W2VC2Si [Cm] by r²SCAN+D3(BJ) => electronic density of states near the Fermi level (within about 0.2 eV) 0.499 states/eV per atom